Computed values

Crystal; System; Theory; Remark; Result
4H-silicon carbide; Ir_C, polytype 4H, cubic (k) C site, charge state +1, direction-averaged, carrier scattering of phonons omitted; PBEsol (partly with r²SCAN force constants) + T-matrix and Boltzmann transport; "the same calculation in r2SCAN missed its lab check on dopants that give free carriers; the defect's scattering is probably a little low; rough, as it's largely extrapolated to long waves; from a small supercell, whose images affect the defect strongly"; κ_lat(300 K) at a defect concentration of 1×10²¹ cm⁻³ 29.9 W m-1 K-1
reaction Ti(N(CH3)2)(NH3)(Cp)* → Ti(N(CH3)2)(NH2)(Cp)* + H* on N/Ti-terminated TiN(100); -; RPBE//rev-vdW-DF2; this method puts whole depositions too far uphill; ΔE_r (each adsorbed species calculated separately) -0.76 eV
the aqueous reaction HF + GeH(OH)(GeH3)2 → H2 + GeF(OH)(GeH3)2; undissociated molecules at 1 mol/L in pure water, no explicit solvent; r²SCAN-D4/SMD//B3LYP-D4; "checked against only a few measurements; the continuum hydrates HF too weakly"; ΔG of reaction (25 °C) -57.4 kJ/mol
dissociative ionization of gaseous SiOI2 into SiI2 + O⁺ + 2 e⁻ by electron impact; -; B2GP-PLYP-D3(BJ)//ωB97X-D3(BJ); not checked against measurements; 0 K thermochemical threshold energy 19.16 eV
one Al atom on free-standing pristine monolayer 1H-MoS2, at 4% biaxial tension; at the transition state for passing through; r²SCAN+rVV10; -; "out-of-plane distance from the center plane of the sheet 0.96 angstrom; QTAIM charge of Al 2.29 e; site-projected moment of Al (Hirshfeld scheme) 0.05 Bohr magnetons; total spin moment M_tot 1 Bohr magnetons; r_min(Al–S) 2.11 angstrom; r_min(Al–Mo) 2.46 angstrom"
the gas-phase reaction SiCl(CH3)3 → Si(CH2)(CH3)2 + HCl; -; PBE0-D3(BJ); -; "transition-state imaginary frequency, given as a positive number 625 cm-1; d_TS(C-H), breaking bond 1.577 angstrom; d_TS(Si-Cl), breaking bond 3.135 angstrom; d(Cl–H) at the transition state for the incipient bond 1.497 angstrom"
amorphous In-Ga-Zn oxide (In:Ga:Zn = 10:1:1); "O atom (neighbours In at 2.08 Å (which has 5 O), In at 2.14 Å (5 O), In at 2.20 Å (6 O); 2.54 Å from the defect) at interstitial H (charge -1; as H on metal; nearest metals In at 1.9 Å, In at 1.9 Å, In at 2.4 Å, Zn at 2.7 Å and In at 3.0 Å)"; DFT (r2SCAN); "not checked against measurements; a learned potential made the glass; usually not the lowest form at this charge; without the cell's charged background, about 0.2 eV higher per unit of positive charge; with the core hole its sign may differ"; "O 1s XPS binding energy shift (initial-state approximation) referenced to the mean of all O sites in the defect-free film -0.61 eV; defect-induced initial-state shift in the O 1s binding energy of the same atom -0.41 eV"
hydroxylated monoclinic HfO2(-111), with 2.3 terminal OH and 2.3 bridging OH per nm²; "surface Hf atom (bonded to 5 O, and to O of the adsorbate; 1.6 Å below the adsorbate-free surface's top heavy atom) beside intact adsorbed CF3COOH, coverage 0.76 per nm²"; r²SCAN ΔSCF on r²SCAN+rVV10 geometries; "its lab check passed, but had no case like this; at best metastable, as a reacted form is lower; a bond of the surface opens; less sure for a transition metal in a compound"; "Hf 4f7/2 core-level shift with respect to the substrate line -0.05 eV; initial-state contribution to the Hf 4f7/2 core-level shift relative to the substrate peak -0.27 eV; Hf 4f7/2 core-level shift from the substrate line (final-state part only) 0.22 eV"